[HSEsol] ZrFeNi4 (F-43m, No. 216): electronic density of states near the Fermi level (within about 0.4 eV) = 0.417 states/eV per atom, spin polarization near the Fermi level = -16.15 %, largest single-site spin moment (m_max) = 3.464 μ_B
[EAM (force field)] PtNi3Cu2Al4 (P3m1): lowest ω_opt(Γ) (< 0 if imaginary) = 36.00 cm⁻¹
[optPBE-vdW] Sr2NiO3Cl, (100)-cut slab, about 8 Å thick, with Co for the outermost Ni (remark: doubtful): work function = 4.6 eV
[r2SCAN] MnMoP2 (P63/mmc, No. 194), neutral point defect Mn_P, 32-atom cell: electronic density of states near the Fermi level (within about 0.4 eV) = 0.504 states/eV per atom, spin polarization near the Fermi level = -24.26 %
[PBEsol] Ir2Al8Ge (C2/m, No. 12), (010)-oriented surface, 7.1 Å film: electronic density of states near the Fermi level (within about 0.2 eV) = 0.386 states/eV per atom
[BEEF-vdW] HfZrTa2Se8 (C2/m, No. 12), two-dimensional (2D) nanosheet, 2 layers: work function = 5.2 eV
[LDA (VWN)] LaH2I (P-3m1, No. 164), two-dimensional (2D) nanosheet, 1 layer: hole effective mass (harmonic mean over directions) = 1.202 m_0
[EAM (force field)] Ti4CuAl3 (R3m, No. 160): lowest ω_opt(Γ) (< 0 if imaginary) = 32.45 cm⁻¹